First-principles data

Task: estimate the r2SCAN-D4//ωB97X-D3(BJ) result for dissociative electron capture by gaseous TaCl4(NC4H8) to give TaCl3(NC4H8)⁻ and atomic chlorine (ligand: pyrrolidino) (remark: not checked against measurements; a ground state's spin is unsure).
Answer: thermochemical threshold at 0 K 3.11 eV

Q: What does RPBE on rescaled r2SCAN geometries give for the Mn-N pair (Mn on Cu's site and interstitial N) in Cu (Fm-3m) (108-site supercell, 1.85 Å apart, sharing 4 host neighbours, N beside 5 Cu) (remark: not checked against measurements)?
A: The pair binding energy (positive when binding is favorable) is 0.664 eV.

Q: What does HSE06+rVV10 on r2SCAN+rVV10 geometries give for one Rh atom on free-standing monolayer 1T-PtSe2 with one Se vacancy in the upper face (remark: the same calculation in r2SCAN+rVV10 missed its lab check)?
A: The E_TS − E_free atom for penetration through the sheet is -2.26 eV and the energy relative to an adatom on the pristine sheet at the transition state for passing through is 0.22 eV.

Task: estimate the r2SCAN+rVV10 on rescaled rev-vdW-DF2 geometries result for indium replacing one host atom in the outermost plane of the iridium (100) surface (remark: the same calculation in rev-vdW-DF2 missed its lab check on pure metals; the real surface reconstructs, unlike this one).
Answer: In-on-Ir defect formation energy E_f (chemical potentials: gas-phase InH3 − 3/2 H2 for In, elemental solid for Ir) -3.80 eV and seg. energy (ref. like site at depth 3.8 Å, negative favors this site) -2.17 eV

Q: What does transition-state theory on r2SCAN+rVV10 give for the reaction O-H* + RuCpEt(CO)2 → O-RuEt(CO)2* + CpH (RuCpEt(CO)2 = dicarbonyl(cyclopentadienyl)(ethyl)ruthenium) on hydroxylated ZrO2(-111) in the monoclinic phase, with 4.5 bridging OH/nm² (1.33 nm² cell, gas at 10 Pa) (remark: this method missed its lab check on sticking probabilities)?
A: The log10 of the net turnover frequency in s⁻¹ at 150 °C, neglecting competing reactions is -10.2, the log10 of the net turnover frequency in s⁻¹ at 250 °C, neglecting competing reactions is -7.6, the log10 of the net turnover frequency in s⁻¹ at 350 °C, neglecting competing reactions is -5.8 and the log10 of the net turnover frequency in s⁻¹ at 450 °C, neglecting competing reactions is -4.6.

Task: estimate the scalar-relativistic r2SCAN result for a free pair of neutral rubidium and barium atoms (lowest electronic state found, relative to the separate atoms) (remark: not checked against measurements).
Answer: energy relative to the separated atoms at R = 2.4 Å 3.320 eV, energy relative to the separated atoms at R = 2.6 Å 1.910 eV, energy relative to the separated atoms at R = 2.8 Å 1.128 eV, energy relative to the separated atoms at R = 3 Å 0.660 eV, energy relative to the separated atoms at R = 3.25 Å 0.299 eV and energy relative to the separated atoms at R = 3.5 Å 0.087 eV

Q: What does r2SCAN+SOC + Boltzmann transport with a constant mean free path give for Nb2CAs MAX phase (P63/mmc) (r2SCAN structure) (remark: the same calculation in r2SCAN missed its lab check)?
A: The weak-field ordinary Hall coefficient at 295 K with the magnetic field along the a axis is -0.582 ×10⁻¹⁰ m³/C, the 295 K low-field ordinary Hall coefficient (B along c, electrons negative, holes positive) is -1.58 ×10⁻¹⁰ m³/C and the directional mean of the ordinary Hall coefficient for ω_cτ ≪ 1 at 295 K (R_H < 0 for electrons) is -0.915 ×10⁻¹⁰ m³/C.

Q: What does HSE06 hybrid DFT give for an O vacancy with added NH near the interface of amorphous SiO2 on amorphous InGaZnO4 (1.3 Å into the amorphous InGaZnO4 from interface 1) (remark: one site in one model; the passivant doesn't stay bonded at the defect)?
A: The spin-only total magnetic moment of the supercell, charge state +3 is 1 μB and the largest atomic Hirshfeld spin population, on N, charge state +3 is 0.52 μB.

Task: estimate the scalar-relativistic r2SCAN result for a free pair of neutral zinc and silver atoms (lowest electronic state found, positive if the Ag end is positive).
Answer: dipole at 0.7 Å internuclear separation -1.24 D, dipole at 0.8 Å internuclear separation -0.91 D, dipole at 0.9 Å internuclear separation -0.11 D, dipole at 1 Å internuclear separation 0.25 D, dipole at 1.1 Å internuclear separation -0.06 D and dipole at 1.2 Å internuclear separation -0.45 D

Task: estimate the r2SCAN+rVV10 result for one CO2 molecule in Si36O75H6 model of amorphous SiO2 with a 1:6 OH-to-Si ratio (at one cell's bottleneck, in a ring of 10 Si and 10 O atoms, centred 1.91 Å from the nearest atom of the undisturbed glass, closest contact O to H 2.18 Å, at the transition state) (remark: the glass is a bond-switching model).
Answer: highest harmonic frequency of the guest (host atoms fixed) 2440 cm^-1, harmonic vibrational frequency of the guest's 2nd highest mode with the glass atoms frozen 1370 cm^-1, guest harm. vib. freq. (3rd highest, glass fixed) 620 cm^-1, 4th largest harmonic wavenumber of the guest species with the host immobilized 580 cm^-1, 5th largest harmonic wavenumber of the guest species with the host immobilized 290 cm^-1 and 6th largest harmonic wavenumber of the guest species with the host immobilized 250 cm^-1

Q: What does PBE0-D3(BJ)/SMD//B3LYP-D4 give for the aqueous cleavage of the Si-O bond of Si(CH2Cl)(OH)2-OSiH3 (a cluster model of a low-k film or a silane's monolayer) by HF with H3O⁺ (3 further explicit waters, etchant at 1 mol/L, its parts already together, associative path) (remark: this method missed its lab check)?
A: The G_rel of the product complex (25 °C, reference: infinitely separated reactants) is 10.8 kJ/mol.

Task: estimate the harmonic transition-state theory on rev-vdW-DF2 result for the reaction ScCp3* → Sc(cyclo[CCHCHCHCH])Cp2* + H* on Al/Sc-terminated Al3Sc(111) (remark: this method missed its lab check on barriers; the surface itself rearranges; a lower path, on which other bonds change too, may exist).
Answer: common logarithm of the rate constant of the back reaction in s⁻¹ per site, at 300 °C and unit coverages -3.8

Task: estimate the LAK on r2SCAN geometries result for a Ga atom (bonded to 4 O; 3.69 Å from the defect) at an O vacancy holding one H (charge +1; as H on metal; the missing O was bonded to 3 In; nearest metals In at 2.0 Å, In at 2.1 Å, In at 2.5 Å, Ga at 3.2 Å and In at 3.5 Å) in amorphous indium gallium oxide with an atomic In:Ga ratio of 1:1 (remark: such values missed their lab check; a learned potential made the glass).
Answer: gallium-71 quadrupolar coupling C_Q 21.0 MHz

Q: What does r2SCAN meta-GGA give for the fcc Ir(111)/hcp Re(0001)/fcc Ir(111) heterostructure with an Re thickness of 4 atomic planes (listed from the bottom up, strained by up to 1%, close-packed rows parallel, the two leads aligned) (remark: an idealized interface)?
A: The net charge per unit area of the bottom Ir from Bader analysis is -4.0 e/nm², the net areal charge of the Re from Bader (QTAIM) partitioning is 7.9 e/nm² and the top Ir net Bader charge per unit interface area is -4.0 e/nm².

Q: What does HSE06 hybrid DFT give for the aluminum-sulfur pair (Al_{Si}–S_{Si}) in Si (charge 0, spin 1/2, about Cs symmetry, nucleus: S with 2 Si at 2.30 Å and 1 Al at 2.43 Å, part of the defect, 2.76 Å from the atom with the most spin)?
A: The ³³S nuclear quadrupole coupling constant is 12.9 MHz, the asymmetry parameter of the electric-field-gradient (EFG) tensor is 0.83, the N↑ − N↓ in the atom's Voronoi cell is 0.063 electrons, the s-projected spin magnetization within the atom's PAW sphere is 0.031 electrons, the site-projected net spin of p character (PAW sphere) is 0.008 electrons and the d-orbital spin population in the atom's PAW sphere is 0.003 electrons.

Q: What does r2SCAN meta-GGA give for an interstitial silicon atom in wurtzite BeO (P6_3mc) (remark: the spin is unsure; a lower state may be missing)?
A: The μ_Si in the PAW sphere at defect charge state q = -1 is 0.26 μB.